First-principles data

With GGA-PBEsol, we obtain for NaAg₃HfS₄ (sodium silver hafnium sulfide) (space group P4̄3m, cubic) (+2.25% shear strain between [001] and [110]) a lowest ω_opt(Γ) (< 0 if imaginary) of 42.23 cm⁻¹, an average high-frequency dielectric constant of 5.266 and a n∞ (orientational average) of 2.295.
Calculations on intermetallic Cd₃In (space group Pm3̄m, cubic) with GGA-PBEsol yield a lowest ω_opt(Γ) (< 0 if imaginary) of 59.82 cm⁻¹.
Calculations on pyrite-type SnO2 (space group Pa-3) (+0.5% uniaxial strain along [111]) with rigid-ion Morse (force field) yield a lowest ω_opt(Γ) (< 0 if imaginary) of 128.6 cm⁻¹.
Calculations on MgO₂ (magnesium oxide) (space group Cmcm, orthorhombic) with HSE06 yield a lowest ω_opt(Γ) (< 0 if imaginary) of -142.2 cm⁻¹.
Calculations on Na3LiSr2O4 (space group Cm) (+2% biaxial strain in the (100) plane) with GGA-PBEsol yield a lowest ω_opt(Γ) (< 0 if imaginary) of 89.79 cm⁻¹, an average high-frequency dielectric constant of 3.436 and a n∞ (orientational average) of 1.853.
With LDA, we obtain for CMo₂ (space group P3̄m1, trigonal) a lowest ω_opt(Γ) (< 0 if imaginary) of 201.4 cm⁻¹.
With HSE06, we obtain for NbZrGe₂O₈ (space group Immm, orthorhombic) (at 5 GPa) a lowest ω_opt(Γ) (< 0 if imaginary) of 142.3 cm⁻¹.
Calculations on intermetallic Pd₂PtSn (space group P4/mmm, tetragonal) (-3% biaxial strain in the (001) plane) with rVV10 yield a lowest ω_opt(Γ) (< 0 if imaginary) of 82.37 cm⁻¹.
With GGA-PBEsol, we obtain for MoTaSi₂P₂ (space group P4mm, tetragonal) a lowest ω_opt(Γ) (< 0 if imaginary) of 139.7 cm⁻¹.
Calculations on TiO2-II (space group Pbcn) (-1% biaxial strain in the (001) plane) with GGA-PBEsol yield a lowest ω_opt(Γ) (< 0 if imaginary) of 149.3 cm⁻¹, an average high-frequency dielectric constant of 7.479 and a n∞ (orientational average) of 2.735. When unstrained TiO2 (phase not stated) is measured, the refractive index is 2.5 (white pigment). When unstrained TiO2 (rutile, P42/mnm) is measured, the electronic permittivity is 7.37 (weighted mean over directions).
Calculations on Ga₂AlAs₃ (gallium aluminum arsenide) (space group P3m1, trigonal) (+1.2% biaxial strain in the (0001) plane) with r²SCAN yield a lowest ω_opt(Γ) (< 0 if imaginary) of 40.73 cm⁻¹.
With r²SCAN, we obtain for TaTiSi (tantalum titanium silicide) (space group I4/mmm, tetragonal) a lowest ω_opt(Γ) (< 0 if imaginary) of 99.63 cm⁻¹.
With GGA-PBEsol, we obtain for GaIn₃As₂P₂ (space group Pmm2, orthorhombic) a lowest ω_opt(Γ) (< 0 if imaginary) of 51.98 cm⁻¹, a direction-averaged lattice contribution to the thermal conductivity at room temperature of 20.05 W/mK and a lattice thermal conductivity (κxx + κyy + κzz)/3 at room temperature with one isotope per element of 20.11 W/mK.
With MACE-MPA-0 (machine-learned potential), we obtain for intermetallic SrZn₂Ag₃ (space group P6/mmm, hexagonal) a lowest ω_opt(Γ) (< 0 if imaginary) of 55.26 cm⁻¹.
Calculations on As5P3 (space group P3m1) (+1% uniaxial strain along [11-20]) with rVV10 yield a lowest ω_opt(Γ) (< 0 if imaginary) of 77.79 cm⁻¹.
Calculations on intermetallic Y₂Pt₃PdGa₂ (space group P3m1, trigonal) with GGA-PBEsol yield a lowest ω_opt(Γ) (< 0 if imaginary) of 63.33 cm⁻¹, a 300 K lattice-scattering resistivity in the basal plane of 17.65 μΩ-cm, a phonon-limited electrical resistivity ρc at room temperature of 32.78 μΩ-cm, a λe-ph of 0.379 and an electron mean free path λ (300 K) of 7.239 nm.
With r2SCAN+rVV10, we obtain for ordered GeSe₀.₅Te₀.₅ (space group R3m, rhombohedral) a lowest ω_opt(Γ) (< 0 if imaginary) of 52.44 cm⁻¹.
With r²SCAN, we obtain for intermetallic Sc₃Co₂Ga (space group P4/mmm, tetragonal) (-3.6% uniaxial strain along [001]) a lowest ω_opt(Γ) (< 0 if imaginary) of 109.2 cm⁻¹.
With MACE-MPA-0 (machine-learned potential), we obtain for ordered Zr₀.₇₅Hf₀.₂₅Zn (space group P4/mmm, tetragonal) a lowest ω_opt(Γ) (< 0 if imaginary) of 68.47 cm⁻¹.
With GGA-PBEsol, we obtain for BeMg₃S₂Se₂ (space group R3m, rhombohedral) a lowest ω_opt(Γ) (< 0 if imaginary) of 32.34 cm⁻¹, an average high-frequency dielectric constant of 4.782, a n∞ (orientational average) of 2.187 and an optical anisotropy Δn (ne − no) of -0.022.
Calculations on ordered InAs₀.₈Sb₀.₂ (space group R3m, rhombohedral) (at 0.5 GPa) with r²SCAN yield a lowest ω_opt(Γ) (< 0 if imaginary) of 28.41 cm⁻¹.
With GGA-PBEsol, we obtain for NbPdSi (niobium palladium silicide) (space group P6₃/mmc, hexagonal) a lowest ω_opt(Γ) (< 0 if imaginary) of -85.37 cm⁻¹.
With HISS, we obtain for RuPtO4 (space group Cmmm) (remark: doubtful: the run may have ended in a false, metastable or unconverged electronic or spin state) a lowest ω_opt(Γ) (< 0 if imaginary) of -886.7 cm⁻¹.
With HSE06, we obtain for MgPd3Pt2 (space group P-3m1) (on the lattice of MgPd3Ag2) a lowest ω_opt(Γ) (< 0 if imaginary) of 70.47 cm⁻¹.
With HSE06, we obtain for Ca4Zn (space group I4/m) a lowest ω_opt(Γ) (< 0 if imaginary) of 77.98 cm⁻¹.
Calculations on SiTe (space group Cmc2₁, orthorhombic) (-2% biaxial strain in the (010) plane) with r2SCAN+D3(BJ) yield a lowest ω_opt(Γ) (< 0 if imaginary) of 56.79 cm⁻¹.
Calculations on Mg₂PbSnSe₄ (magnesium lead tin selenide) (space group P2/m, monoclinic) with r²SCAN yield a lowest ω_opt(Γ) (< 0 if imaginary) of 41.62 cm⁻¹.
With GGA-PBEsol, we obtain for YGa₂AlAs₄ (yttrium gallium aluminum arsenide) (space group I4̄2m, tetragonal) a lowest ω_opt(Γ) (< 0 if imaginary) of 55.12 cm⁻¹.
Calculations on L12 Pd₃Fe with rev-vdW-DF2 yield a lowest ω_opt(Γ) (< 0 if imaginary) of 128.7 cm⁻¹.
With GGA-PBEsol, we obtain for BaAg₂Ge₂ (barium silver germanide) (space group I4/mmm, tetragonal) a lowest ω_opt(Γ) (< 0 if imaginary) of 46.83 cm⁻¹.
With SevenNet-l3i5 (machine-learned potential), we obtain for intermetallic HfCuSn (space group P6̄m2, hexagonal) a lowest ω_opt(Γ) (< 0 if imaginary) of 85.30 cm⁻¹.
Calculations on CaP (calcium phosphide) (space group P6̄2m, hexagonal) with GGA-PBEsol yield a lowest ω_opt(Γ) (< 0 if imaginary) of 149.5 cm⁻¹, a direction-averaged lattice contribution to the thermal conductivity at room temperature of 7.808 W/mK, a 300 K lattice thermal conductivity (LTC) transverse to the c axis of 7.781 W/mK, a c-axis lattice thermal conductivity at room temperature of 7.860 W/mK and a lattice thermal conductivity (κxx + κyy + κzz)/3 at room temperature with one isotope per element of 7.933 W/mK.